First-principles data

Formula  Space group  Theory  Compression modulus [GPa]
monoclinic MoSi2O7  P2/c  r2SCAN+U+rVV10  43
monoclinic RbGaH3  P21/c  r²SCAN  13